Mg5ZnO6 (P-6m2, #187)
functional: DFT (r2SCAN)
direction-averaged lattice contribution to the thermal conductivity at 300 K: 30.65 W/(m·K)
κL (⊥ c, 300 K): 29.59 W/(m·K)
κL,c(300 K): 32.77 W/(m·K)
average lattice thermal conductivity of the isotopically pure crystal at 300 K: 32.00 W/(m·K)

ordered Mg0.6Zn0.4O (I4/mmm, #139), under +3.6% shear between [001] and [100]
functional: PET-MAD-S 1.6+D3(BJ) (machine-learned potential)
direction-averaged lattice contribution to the thermal conductivity at 300 K: 13.93 W/(m·K)
κL (⊥ c, 300 K): 15.94 W/(m·K)
average lattice thermal conductivity of the isotopically pure crystal at 300 K: 14.31 W/(m·K)